Simulation summary

Q: What does DFT-PBEsol give for F6 Li1 P1 (#225)?
A: The lowest optical phonon frequency at Γ (imaginary shown as negative) is -54.26 cm-1, the mean electronic dielectric constant ε∞ is 1.834, the long-wavelength refractive index n∞ averaged over polarisation directions is 1.354 and the birefringence Δn (ne − no) is 0.000.

Task: estimate the MEAM (force field) result for L12 Fe3Pt (#221).
Answer: lowest optical phonon frequency at Γ (imaginary shown as negative) 144.9 cm-1

Q: What does PET-OMat-S (machine-learned potential) give for Al5 Co1 Mo1 (#123)?
A: The lowest optical phonon frequency at Γ (imaginary shown as negative) is 166.7 cm-1.

Q: What does DFT-PBEsol give for NaAlHfO4 (I-4)?
A: The lowest optical phonon frequency at Γ (imaginary shown as negative) is 123.7 cm-1.

Q: What does DFT (r2SCAN) give for Se3 Ti2 (#167) (-0.5% biaxial strain parallel to (0001))?
A: The lowest optical phonon frequency at Γ (imaginary shown as negative) is 85.99 cm-1.

Task: estimate the MACE-MPA-0 (machine-learned potential) result for Hg2 Mg1 S3 (#71).
Answer: lowest optical phonon frequency at Γ (imaginary shown as negative) -31.71 cm-1

Task: estimate the DFT-PBEsol result for Pt6 V1 W1 (#187).
Answer: lowest optical phonon frequency at Γ (imaginary shown as negative) 65.98 cm-1, phonon resistivity ρph perpendicular to c at room temperature 16.74 μΩ-cm, phonon-limited resistivity along the c axis at room temperature 43.69 μΩ-cm, EPC constant λ 0.196 and electron mean free path (EMFP) at room temperature 9.106 nm

Q: What does hybrid DFT (HSE06) give for Bi1 Nb1 O4 (#15) (+1% biaxial strain parallel to (001))?
A: The lowest optical phonon frequency at Γ (imaginary shown as negative) is 53.08 cm-1.